Computed values

When HgZn2S3 (C2) is calculated with DFT (r2SCAN), the S-site bond distance averaged over the first neighbor shell is 2.388 Å.